First-principles data

Formula & System & Method & Remark & Result \\
\hline
low-density amorphous structure of InGaZnO4 at 4.75 grams per cubic centimetre & O atom (bonded to 2 In and 1 Zn; 3.08 Å from the defect) at an O vacancy holding one H (charge +1; as H on metal; the missing O was bonded to 2 In and 1 Ga; nearest metals Ga at 1.7 Å, In at 2.0 Å, In at 2.4 Å, Ga at 3.3 Å and Zn at 3.8 Å) & r²SCAN & such values missed their lab check; a learned potential made the glass & C_Q(¹⁷O) 5.42 MHz; EFG tensor asymmetry 0.53 \\
amorphous indium gallium zinc oxide with an atomic ratio of In:Ga:Zn = 3:1:2 & O atom (bonded to 1 In, 1 Ga and 1 Zn at 1.89 to 2.10 Å) (the lower in coupling of 2 such), sample 5, generated by quenching, no defect introduced & HSE06 on r2SCAN geometries & such values missed their lab check; a learned potential made the glass & C_Q(¹⁷O) -4.48 MHz \\